We ran HSE06 ΔSCF on r2SCAN+rVV10 geometries on a surface Zr atom (bonded to 6 O; 1.2 Å below the adsorbate-free surface's top heavy atom) beside the adsorbed product of the step O-H* + (O)2Zr(C5H5)(NMe2)* → (O)3Zr(C5H5)* + HNMe2 (earlier: ZrCp(NMe2)3 binds at O-H and loses NMe2 as HNMe2, then the grafted group loses NMe2 as HNMe2 to another O-H) on hydroxylated m-ZrO2(-111) at a bridging OH coverage of 4.5 nm⁻² (coverage 0.75 per nm²) (remark: its lab check passed, but had no case like this; its calibration, in a metal, may not carry over; the product may have lower forms; less sure for a transition metal in a compound) and found that its core-level Zr 3d5/2 binding energy (from the vacuum level of the adsorbate-free surface, calibrated to one measured line) is 186.76 eV.